Calculated properties

Q: What does PBEsol give for Ba₃Ag₃Cd₂InGe₆ in F222?
A: The density of states within about 0.4 eV of the Fermi energy is 0.266 states/eV per atom.

Q: What does HSE06 give for the Mn-Cu-In compound Mn₆Cu₂In in Immm (remark: not the ground state; doubtful)?
A: The computed band gap Eg is 0.00 eV.

Task: estimate the HISS result for KUF₆ (potassium uranium fluoride) in R-3.
Answer: V/N 17.4 A^3/atom

Q: What does M06-HF give for Bi₂YS₄Cl in C2/m (at 1 GPa)?
A: The computed lowest direct bandgap is 7.285 eV.

Task: estimate the r2SCAN result for Cu₂ZrS₃ (copper zirconium sulfide) in Cc (remark: doubtful: it includes the strain energy of another functional's geometry).
Answer: heat of formation -0.95 eV/atom

Task: estimate the SevenNet-0 (machine-learned potential) result for RbTl₃I₄ (rubidium thallium iodide) in Cmmm.
Answer: V/N 46.9 A^3/atom

Task: estimate the WC result for KAlSe₂ (potassium aluminum selenide) in I-42d (at 8 GPa).
Answer: V/N 22.8 A^3/atom

Task: estimate the WC result for the Mg-Pt-Ni-In compound MgPtNiIn in F-43m.
Answer: density of states within about 0.2 eV of the Fermi energy 0.515 states/eV per atom and Fermi velocity averaged over the Fermi surface 6.649 10⁵ m/s

Task: estimate the LDA result for FeTaNbO₆ (iron tantalum niobium oxide) in Cm (spins parallel).
Answer: net magnetization 0.44 μ_B/atom

Task: estimate the PBEsol result for Sr₂ZrBiO₆ (strontium zirconium bismuth oxide) in P2₁/c (+1.5% uniaxial strain along [010]).
Answer: V/N 14.7 A^3/atom

Task: estimate the PBEsol+D3(BJ) result for Zn₅HgS₆ (zinc mercury sulfide) in P1.
Answer: average electron effective mass 0.14 m₀

Q: What does BEEF-vdW give for HfMoPtS₆ (hafnium molybdenum platinum sulfide) in Cm (remark: doubtful: it includes the strain energy of another functional's geometry)?
A: The heat of formation is -0.77 eV/atom.